compound  symmetry  system  method  result
Cr3Si-type Mo3Pt  -  Zn incorporated on the Mo sublattice, on 1 of 24 sublattice sites  r2SCAN  lattice constant a 4.982 Å; mean distance from the doped site to its 14 nearest neighbours 2.885 Å; change in volume per atom -0.188 %
ZnN6  C2  -  r2SCAN  lattice constant a 10.93 Å; lattice constant b 5.610 Å; lattice constant c 7.172 Å; density 2.542 g/cm³; mean distance to the nearest neighbour 1.285 Å; β of the conventional cell 117.4 °